Simulation summary

At the DFT (LDA) level, a rubidium dopant on a potassium site in KICl2 in #194 (1 in every 8 substituted) (remark: doubtful: it includes the strain energy of another functional's geometry) shows an energy of substitution of -0.02 eV.